Task: estimate the LDA result for rocksalt-structured ZnO with substitutional Sc (8.33% of cation sites) and charge-compensating cation vacancies (4.17% of cation sites) (cell and ions relaxed to zero stress, single Zn42Sc4O48 SQS cell).
Answer: a-axis length 4.225 angstrom

Task: estimate the r²SCAN result for zinc-blende Al0.67Sc0.33N co-doped with 2.08% Hf on the cation sublattice and 2.08% C on the anion sublattice (cell and ions relaxed to zero stress, single Al31Sc16HfCN47 SQS cell) (remark: not checked against measurements).
Answer: a-axis length 4.554 angstrom

Task: estimate the r2SCAN+rVV10 result for layered hexagonal GaN co-doped with 12.5 cat% Be and 12.5 cat% Hf, held flat (cell and ions relaxed to zero stress, single Ga36Be6Hf6N48 SQS cell) (remark: not checked against measurements).
Answer: a-axis length 3.304 angstrom and c-axis length 4.730 angstrom

Q: What does r²SCAN give for NaCl-type ZnO with 16.7% Li and 16.7% Ga substitution on the cation sublattice (cell and ions relaxed to zero stress, single Zn32Li8Ga8O48 SQS cell) (remark: not checked against measurements)?
A: The a-axis length is 4.225 angstrom.

Task: estimate the r2SCAN+rVV10 result for wurtzite ZnO alloyed with Cd at 8.33% of the cation sites ((0001) film, equibiaxial strain +1%, one SQS realization, cell contents Zn44Cd4O48) (remark: not checked against measurements).
Answer: a-axis length 3.289 angstrom and c-axis length 5.173 angstrom

Task: estimate the GGA-PBEsol result for NaCl-type GaN with 16.7% Be and 16.7% Ti substitution on the cation sublattice (cell and ions relaxed to zero stress, single Ga32Be8Ti8N48 SQS cell) (remark: not checked against measurements).
Answer: a-axis length 4.209 angstrom

Q: What does r2SCAN+rVV10 give for zinc-blende AlN co-doped with 2.08% Ti on the cation sublattice and 2.08% C on the anion sublattice (cell and ions relaxed to zero stress, single Al47TiCN47 SQS cell) (remark: not checked against measurements)?
A: The a-axis length is 4.374 angstrom.

Q: What does r²SCAN give for layered hexagonal (held flat) AlN with Ca on 16.7% of the cation sites and Hf on 16.7% of the cation sites (clamped to the wurtzite phase's (0001) plane at +1% biaxial strain, one quasi-random Al32Ca8Hf8N48 cell) (remark: not checked against measurements)?
A: The a-axis length is 3.335 angstrom and the c-axis length is 4.611 angstrom.

Q: What does r2SCAN+rVV10 give for layered hexagonal AlN co-doped with 12.5 cat% Sr and 12.5 cat% Si, held flat (cell and ions relaxed to zero stress, single Al36Sr6Si6N48 SQS cell) (remark: not checked against measurements)?
A: The a-axis length is 3.388 angstrom and the c-axis length is 4.321 angstrom.

Task: estimate the HSE06 result for polar orthorhombic (Pca21) HfO2 with Pr on 18.8% of the cation sites and compensating vacancies on 4.69% of the O sites (stress-free, one quasi-random Hf26Pr6O61 cell) (remark: not checked against measurements; the polar phase is strongly distorted).
Answer: a-axis length 5.289 angstrom, cell parameter b 5.140 angstrom and c-axis length 5.185 angstrom

Q: What does r2SCAN+rVV10 give for rock salt AlN with C on 4.17% of the anion sites and O on 4.17% of the anion sites (Al48C2N44O2 periodic cell, no epitaxial constraint, relaxed lattice) (remark: not checked against measurements)?
A: The a-axis length is 4.044 angstrom.

Q: What does GGA-PBEsol give for Y/Cl co-substituted polar orthorhombic ZrO2, Y at 6.25% of the cation sublattice and Cl at 3.12% of the anion sublattice (cell and ions relaxed to zero stress, single Zr30Y2O62Cl2 SQS cell) (remark: not checked against measurements)?
A: The a-axis length is 5.297 angstrom, the cell parameter b is 5.101 angstrom and the c-axis length is 5.109 angstrom.

Task: estimate the r2SCAN+rVV10 result for a perovskite (CaTiO3)_8 cell with Bi occupying 1 and Li occupying 1 of the Ca positions (unstressed, most stable arrangement identified, Pm space group, pseudo-cubic notation with a ≤ b ≤ c) (remark: not checked against measurements).
Answer: unit-cell dimension a 3.802 angstrom, unit-cell edge length b 3.804 angstrom, cell length c 3.838 angstrom and V/Z 55.50 Å³

Q: What does r²SCAN give for zb-AlN:Ga,Gd with Ga on 16.7% and Gd on 16.7% of cation sites (cell and ions relaxed to zero stress, single Al32Ga8Gd8N48 SQS cell) (remark: not checked against measurements)?
A: The a-axis length is 4.545 angstrom.

Q: What does LDA give for sphalerite-type Zn0.67Mg0.33O with Sr occupying 4.17% of the cation sublattice (cell and ions relaxed to zero stress, single Zn30Mg16Sr2O48 SQS cell) (remark: not checked against measurements)?
A: The a-axis length is 4.532 angstrom.

Q: What does GGA-PBEsol give for layered hexagonal AlN co-doped with 8.33 cat% Be and 8.33 cat% Hf, held flat (cell and ions relaxed to zero stress, single Al40Be4Hf4N48 SQS cell) (remark: not checked against measurements)?
A: The a-axis length is 3.309 angstrom and the c-axis length is 4.229 angstrom.

Q: What does HSE06 give for Sr,Ta-codoped polar orthorhombic ZrO2 (Pca2₁) with 6.25% Sr and 12.5% Ta on the cation sites (cell and ions relaxed to zero stress, single Zr26Ta4Sr2O64 SQS cell) (remark: not checked against measurements)?
A: The a-axis length is 5.290 angstrom, the cell parameter b is 5.067 angstrom and the c-axis length is 5.120 angstrom.

Task: estimate the GGA-PBEsol result for Sc-substituted perovskite CaTiO3 (1 Sc_Ti + 1 H_i per 8 f.u.) (lowest-energy configuration found, zero stress, space group P1, pseudocubic axes with a ≤ b ≤ c) (remark: not checked against measurements).
Answer: unit-cell dimension a 3.803 angstrom, unit-cell edge length b 3.828 angstrom, cell length c 3.873 angstrom, V/Z 56.37 Å³, mean metal–anion–metal bridging angle between octahedra 151.7 deg and maximum deviation of the cell angles from 90° 1.4 deg

Q: What does r²SCAN give for layered hexagonal AlN co-doped with 16.7 cat% Mg and 16.7 cat% Ti, held flat (in-plane lattice fixed to that of wurtzite (0001) at +1% biaxial strain, one Al32Mg8Ti8N48 special quasirandom structure) (remark: not checked against measurements)?
A: The a-axis length is 3.221 angstrom and the c-axis length is 4.374 angstrom.

Q: What does HSE06 give for wurtzite-structure GaN containing 16.7 at.% magnesium and 16.7 at.% tin relative to total cations (cell and ions relaxed to zero stress, single Ga32Mg8Sn8N48 SQS cell) (remark: not checked against measurements)?
A: The a-axis length is 3.265 angstrom and the c-axis length is 5.272 angstrom.

Q: What does RPBE give for ZrN (space group Fm-3m) (under a constant hydrostatic tension of 2 GPa)?
A: The unit cell dimension a is 4.632 angstrom.
Experiment gives ZrN (NaCl type, Fm-3m) at ambient pressure a = 4.567 Å.

Task: estimate the r2SCAN+rVV10 result for layered hexagonal AlN co-doped with 16.7 cat% Be and 16.7 cat% Zr, held flat (cell and ions relaxed to zero stress, single Al32Be8Zr8N48 SQS cell) (remark: not checked against measurements).
Answer: a-axis length 3.309 angstrom and c-axis length 4.349 angstrom

Task: estimate the LDA result for layered hexagonal AlN co-doped with 12.5 cat% Li and 12.5 cat% P, held flat (cell and ions relaxed to zero stress, single Al36Li6P6N48 SQS cell) (remark: not checked against measurements).
Answer: a-axis length 3.274 angstrom and c-axis length 4.064 angstrom

Task: estimate the r2SCAN+rVV10 result for rock salt ZnO with Li on 25% of the cation sites and In on 25% of the cation sites (stress-free, one quasi-random Zn24Li12In12O48 cell) (remark: not checked against measurements).
Answer: a-axis length 4.333 angstrom